{"compound": "Co2PdNi2", "space_group": "R3m", "method": "SevenNet-l3i5 (machine-learned potential)", "formation energy [eV/atom]": 0.1}
{"compound": "InAl6P4As3", "space_group": "R3m", "system": "neutral As vacancy (site 3 of 3), 42-atom cell", "method": "HSE06", "calculated widest gap near the Fermi level [eV]": 0.556, "calculated gap between filled and empty levels [eV]": 0.000}
{"compound": "ScIrAu2", "space_group": "P4/mmm", "system": "neutral Au vacancy, 32-atom cell, from the pure elements", "method": "r2SCAN", "formation energy [eV]": 1.5}
{"compound": "CdZn3STe3", "space_group": "Pm, No. 6", "system": "neutral V_{S} (next to 2 Cd and 2 Zn), 32-atom supercell", "method": "DD-r2SCANH", "calculated widest gap near the Fermi level [eV]": 1.788, "calculated gap between filled and empty levels [eV]": 1.788}